At the r2SCAN level, tetragonal TaFeO4 (space group P-421m) shows a modulus of elasticity in shear of 106 GPa and a tensile modulus of 275 GPa.
At the G0W0 with spin-orbit coupling level, monoclinic Ga4O5F2 (space group C2/m) shows a calculated bandgap of 5.23 eV.